DFT results

We ran ωB97X-D3(BJ) on gaseous WClBr4⁻ (triplet, anion of: tetrabromochlorotungsten) and found that its ZPVE is 0.124 eV, its lowest vibrational frequency in the harmonic approximation is 48 cm-1 and its maximum harmonic wavenumber ν̃_max is 391 cm-1.

We ran ωB97X-D3(BJ) on gaseous ZrCl3(NEt2)⁺ (doublet, cation of: trichloro(diethylamido)zirconium) and found that its ZPVE is 3.870 eV.

We ran ωB97X-D3(BJ) on gaseous Zn(CH2tBu)Cl⁻ (doublet, anion of: chloro(neopentyl)zinc) and found that its ZPVE is 4.063 eV.

When gaseous TeS (name: tellurium monosulfide) is calculated with ωB97X-D3(BJ), the ZPVE is 0.033 eV and the vibrational frequency (harmonic) is 530 cm-1.

We ran ωB97X-D3(BJ) on gaseous SnMe2Br2⁻ (doublet, anion of: dibromodimethyltin) and found that its ZPVE is 1.980 eV.

When gaseous GeCl4(NHMe2)⁺ (doublet, in loosely held pieces, cation of: tetrachloro(dimethylamine)germanium) is calculated with ωB97X-D3(BJ), the ZPVE is 2.655 eV.

We ran ωB97X-D3(BJ) on gaseous Zn(NHtBu) (name: (tert-butylamido)zinc) and found that its ZPVE is 3.740 eV.

We ran ωB97X-D3(BJ) on gaseous GeCl2(OMe) (name: dichloro(methoxo)germanium) and found that its ZPVE is 1.221 eV, its lowest vibrational frequency in the harmonic approximation is 64 cm-1 and its maximum harmonic wavenumber ν̃_max is 3148 cm-1.